Computed values

At the HISS level, an O-vacancy defect near the SiO2/Si(001) interface, structure 3 (5.6 Å deep in a-SiO2, measured from interface 1) (remark: one site in one model; shallow levels aren't counted; includes a wider rearrangement of the stack) shows a preferred charge state for a Fermi level at the Si valence-band edge of 2 e and an equilibrium charge state at E_F = E_C in Si of 0.00 e.